Simulation summary

Q: What does DD-PBE0 on HSE06 geometries give for F on N's site in wurtzite GaN [P63mc] (charge +1, spin 1/2, about Cs symmetry, nucleus: Ga with 3 N at 1.95 Å, with the most spin) (remark: this charge is never the stable one)?
A: The ⁶⁹Ga quadrupole coupling constant is 32.2 MHz and the Voronoi spin population of the atom is 0.347 electrons.